{"formula": "trigonal PtK2C2", "sg": "P-3m1", "case": "biaxially strained by +1% in the (0001) plane", "xc": "PBEsol", "energy relative to the unstrained cell [meV/atom]": 0.694, "mean in-plane stress, positive in tension [GPa]": 0.552}
{"formula": "monoclinic FeCo", "sg": "Cm", "case": "+0.8% strain applied along the [100] axis", "xc": "MACE-MPA-0 (machine-learned potential)", "energy relative to the unstrained cell [meV/atom]": 0.366, "uniaxial stress, positive in tension [GPa]": 1.268}
{"formula": "tetragonal AgO4I", "sg": "I-42m", "case": "biaxially strained by +2.4% in the (001) plane", "xc": "PBE+D3(BJ)", "energy relative to the unstrained cell [meV/atom]": 3.381, "mean in-plane stress, positive in tension [GPa]": 1.356}
{"formula": "tetragonal PdIr2", "sg": "I4/mmm", "case": "-4.5% strain applied along the [001] axis", "xc": "PET-MAD-S 1.6 (machine-learned potential)", "energy relative to the unstrained cell [meV/atom]": 25.51, "uniaxial stress, positive in tension [GPa]": -12.14}